Within transition-state theory on rev-vdW-DF2//r2SCAN+rVV10, the reaction O-H* + MoO2Cl2 → O-MoO2Cl* + HCl at a full inhibitor layer of bis(dimethylamino)dimethylsilane (bound by SiMe2(NMe2)2 + H* → SiC4H12N* + C2H7N; 1.7 per nm²), less one molecule per cell, on amorphous HfO2 with 6.7 OH per nm² (1.19 nm² cell, gas at 10 Pa) (remark: not checked against measurements; a lower path may exist; from a constrained structure, not a true saddle; includes a rearrangement of the surface; one patch of a glass that a learned potential made; the top may be a constrained point on the way into the layer; with estimated vibrations) is found to have a log10 of the net rate per site in s⁻¹ at 250 °C, for this reaction in the absence of competing ones of 3.5, a log10 of the net rate per site in s⁻¹ at 400 °C, for this reaction in the absence of competing ones of 2.6 and a log10 of the net rate per site in s⁻¹ at 550 °C, for this reaction in the absence of competing ones of 2.0.